Compound; Symmetry; Functional; ε(0)
RbB2NbO6; R-3; DFT (PBEsol); 12.1
sodium indium gallium selenide Na2InGaSe4; I-4, No. 82; DFT (PBEsol); 9.1
GaPOTeSe2; P1; r2SCAN meta-GGA; 8.8
PbSrSeO6; P312, No. 149; DFT (PBEsol); 12.9